Computed values

Task: estimate the HSE result for a Ga atom occupying a Si lattice site (GaSi) (next to 4 Hf and 5 Pd) in hafnium palladium silicide HfPdSi (P2_1/m) (on 1 of 12 sublattice sites).
Answer: average DOS within approximately ±0.4 eV of the Fermi level 0.205 states/eV per atom

Q: What does HSE give for intermetallic ScTaGa (P4/nmm)?
A: The average DOS within approximately ±0.4 eV of the Fermi level is 0.365 states/eV per atom.

Q: What does r²SCAN give for a vanadium atom occupying a W lattice site in intermetallic TaW2 (I4/mmm) (on 1 of 18 sublattice sites)?
A: The average DOS within approximately ±0.4 eV of the Fermi level is 0.527 states/eV per atom.

Task: estimate the GGA-PBEsol result for a Ca atom occupying a Sr lattice site (CaSr) in strontium zinc antimonide SrZnSb2 (P4/nmm) (on 1 of 8 sublattice sites) (remark: doubtful).
Answer: average DOS within approximately ±0.4 eV of the Fermi level 0.186 states/eV per atom